First-principles data

1. C on O's site with added H near the interface of amorphous Al2O3 on β-Ga2O3(-201), 3.4 Å into the β-Ga2O3 from interface 1: hybrid DFT (HSE06) (remark: one site in one model; not checked against measurements) binding energy (positive if bound) relative to interstitial H 4.3 Å into the β-Ga2O3 (Fermi level at the CBM of β-Ga2O3) 2.80 eV